Computed values

* zinc blende GeSi (space group F-43m), point defect Fe_Ge, ordered structure, charge state -1, 1 unpaired electron: HSE06 (remark: rough, as its electronic state depends on the k-points) minimum principal value of the onsite force-constant tensor Φ_ii of the iron atom 10.4 eV/Å², on-site force constant of Fe along the intermediate principal axis 10.4 eV/Å², on-site IFC of Fe (stiffest axis) 12.3 eV/Å²
* beta-Ga2O3 (space group C2/m), point defect Fe_i, net charge: +1, number of unpaired electrons: 3: r²SCAN (remark: rough, as an atom is too loosely held to be harmonic) minimum principal value of the onsite force-constant tensor Φ_ii of the iron atom 4.3 eV/Å², on-site force constant of Fe along the intermediate principal axis 9.2 eV/Å², on-site IFC of Fe (stiffest axis) 31.1 eV/Å²